First-principles data

We ran r²SCAN ΔSCF on a Hf atom (bonded to 6 O at 2.00 to 2.36 Å and 1 N at 2.64 Å; 2.5 Å from the defect's centre; 2.8 Å into the monoclinic HfO2(010) from the electrode's outer plane) at an O vacancy (4.4 Å into the monoclinic HfO2(010) from the electrode's outer plane) in a stack of monoclinic HfO2(010) sandwiched between TiN(001) electrodes (remark: atoms' shifts narrowly missed their lab check; one small model of the interface; the stack has a lower, rebuilt form; without the defect, a final state screened by an electron from the metal, up to 1 eV under the poorly screened one; the frozen core made Hf's shifts 21% too large in test molecules) and found that its defect-induced shift in the Hf 4f binding energy of the same atom is -0.41 eV.
We ran PBEsol ΔSCF on HSE06 geometries on a Hf atom (bonded to 6 O at 1.96 to 2.81 Å and 1 H at 1.99 Å; bonded to the added H; 1.2 Å into the orthorhombic Hf0.5Zr0.5O2 from the interface) at an O vacancy with added 2 H (charge +2; 0.7 Å into the amorphous SiO2 from the interface) in a stack of orthorhombic Hf0.5Zr0.5O2(100)/amorphous SiO2 stack (remark: atoms' shifts narrowly missed their lab check; one small model of the interface; the alloy is an ordered stand-in; includes a wider rearrangement of the stack; the frozen core made Hf's shifts 21% too large in test molecules) and found that its defect-induced shift in the Hf 4f binding energy of the same atom is 0.21 eV, its initial-state contribution to the Hf 4f core-level shift relative to the same atom without the defect is 0.33 eV and its final-state term of ΔEB(Hf 4f) relative to the same atom in the defect-free model is -0.12 eV.
When a Hf atom (bonded to 1 H at 2.03 Å and 6 O at 2.05 to 2.19 Å; bonded to the added H; 3.5 Å into the amorphous HfO2 from the interface) at interstitial H (charge -1; 5.2 Å into the amorphous HfO2 from the interface) in a stack of a-HfO2-coated a-SiO2 is calculated with PBEsol ΔSCF on HSE06 geometries (remark: atoms' shifts narrowly missed their lab check; one small model of the interface; includes a wider rearrangement of the stack; the frozen core made Hf's shifts 21% too large in test molecules), the defect-induced shift in the Hf 4f binding energy of the same atom is -0.25 eV, the initial-state contribution to the Hf 4f core-level shift relative to the same atom without the defect is -0.12 eV and the final-state term of ΔEB(Hf 4f) relative to the same atom in the defect-free model is -0.13 eV.
When a Hf atom (bonded to 5 O at 2.04 to 2.14 Å and 1 F at 2.28 Å; bonded to the added F; 2.9 Å into the amorphous HfO2 from the electrode's outer plane) at F on O's site (1.8 Å into the amorphous HfO2 from the electrode's outer plane) in a stack of amorphous HfO2 layer between (001)-oriented Ti3AlC electrodes is calculated with r²SCAN ΔSCF (remark: atoms' shifts narrowly missed their lab check; one small model of the interface; the stack's own moments are left out; without the defect, a final state screened by an electron from the metal, up to 1 eV under the poorly screened one; a final state screened by an electron from the metal, up to 1 eV under the poorly screened one; the frozen core made Hf's shifts 21% too large in test molecules), the defect-induced shift in the Hf 4f binding energy of the same atom is 0.11 eV.
When a Hf atom (bonded to 6 O at 2.01 to 2.23 Å; 2.3 Å from the defect's centre; 0.4 Å into the amorphous HfO2 from the interface) at an O vacancy (charge 0; 0.9 Å into the amorphous InGaZnO4 from the interface) in a stack of amorphous HfO2 on amorphous InGaZnO4 is calculated with HSE06 ΔSCF (remark: atoms' shifts narrowly missed their lab check; one small model of the interface; the frozen core made Hf's shifts 21% too large in test molecules), the defect-induced shift in the Hf 4f binding energy of the same atom is -0.24 eV.
When the Hf_{In}–Mg_{In} pair in c-indium(III) oxide (charge 0, on the In site with 6 O at 2.13 to 2.23 Å and the In site with 6 O at 2.18 Å, atom: Hf with 6 O at 2.04 to 2.18 Å, part of the defect) is calculated with r²SCAN ΔSCF (remark: such values missed their lab check, which had only other elements; the frozen core may make Hf's shifts 10 to 20% too large), the Hf 4f BE shift referenced to the hafnium-on-indium defect with charge +1 is -0.44 eV, the initial-state term of ΔEB(Hf 4f) (reference: Hf on the In site, defect charge +1) is -0.45 eV and the Hf 4f XPS shift due to final-state effects (referenced to hafnium substituting for indium in the +1 charge state) is 0.01 eV.
We ran PBEsol ΔSCF on r²SCAN geometries on the Al_{La}–Hf_{La} pair in hexagonal lanthana (charge -1, atom: Hf with 5 O at 2.04 to 2.34 Å and 1 Al at 3.14 Å, part of the defect) (remark: such values missed their lab check, which had only other elements; the frozen core may make Hf's shifts 10 to 20% too large) and found that its Hf 4f BE shift referenced to the hafnium-on-lanthanum defect with charge +1 is -1.08 eV.
We ran PBEsol ΔSCF on r²SCAN geometries on the Hf_{Ga}–N_{O} pair in monoclinic gallium(III) oxide (charge 0, on the O site with 4 Ga at 1.87 to 2.07 Å and the Ga site with 6 O at 1.94 to 2.07 Å, atom: Hf with 5 O at 2.01 to 2.19 Å and 1 N at 2.10 Å, part of the defect) (remark: such values missed their lab check, which had only other elements; the frozen core may make Hf's shifts 10 to 20% too large) and found that its Hf 4f BE shift referenced to the hafnium-on-gallium defect with charge +1 is -0.79 eV.